Q: What does GGA-PBEsol give for BeZnSi2As4 in I-42m?
A: The theoretical band gap is 0.43 eV.

Q: What does r²SCAN give for ordered ZnSn0.5Si0.5Sb0.5P1.5 in P1?
A: The theoretical band gap is 1.00 eV.

Q: What does HSE give for AuSrBaSb in F-43m?
A: The theoretical band gap is 0.93 eV.

Q: What does HSE12s give for Zr2PdPtCu2In2 in P-4m2?
A: The theoretical band gap is 0.00 eV.